Computed values

Formula, Symmetry, System, Functional, Work function [eV]
(210)-oriented A15 GaNb3 surface, -, -, DFT-PBEsol, 4.22
(131)-oriented Ir2Mn surface, Cmcm, -, DFT-r2SCAN, 4.94
(301)-oriented Cu8Rh surface, I4/mmm, -, DFT-PBEsol, 4.99
(110)-oriented FeMoTa4 surface, P4/mmm, -, DFT-r2SCAN, 4.61
TaAu2, P6/mmm, (10-11) surface, DFT-r2SCAN, 4.77
(10-12)-oriented GaZnMn surface, P63/mmc, -, DFT-r2SCAN, 4.39
TiFePt2, P4/mmm, (101) surface, DFT-r2SCAN, 4.58
(11-26)-oriented Ni9Mg2La surface, R-3m, -, DFT-r2SCAN, 3.82
(114)-oriented Fe2MnB4 surface, Immm, -, DFT-r2SCAN, 4.62
(001)-oriented Co9LaSi4 surface, I4/mcm, -, DFT-r2SCAN, 3.27
V2RuB2, Cmmm, (061) surface, DFT-r2SCAN, 4.35
(10-17)-oriented HfSc4N4 surface, R-3m, -, DFT-r2SCAN, 2.63
(310)-oriented SnTi3O surface, Pm-3m, -, DFT-r2SCAN, 3.58
(10-10)-oriented Mn3Sb surface, P63/mmc, -, DFT-r2SCAN, 4.16
(101)-oriented MoZrN2 surface, Pnma, -, DFT-r2SCAN, 3.51
(10-12)-oriented ZnEuSi surface, P63/mmc, -, DFT-r2SCAN, 3.56
(211)-oriented GaY2LiO surface, P4/mmm, -, DFT-r2SCAN, 2.93
(012)-oriented CoMoP surface, Pnma, -, DFT-r2SCAN, 4.33
(11-24)-oriented GaCuZr surface, P63/mmc, -, DFT-r2SCAN, 3.94
Ti8AlC4, P63/mmc, (0001) surface, DFT-r2SCAN, 4.65
(221)-oriented Ga2Ta3 surface, P4/mbm, -, DFT-r2SCAN, 4.53
Ho3Fe2Ge4, C2/m, (100) surface, DFT-r2SCAN, 2.98
(101)-oriented HgRhLa surface, Cmcm, -, DFT-r2SCAN, 3.39
(110)-oriented ordered Hf0.5Ti1.5As surface, I4mm, -, DFT-r2SCAN, 3.78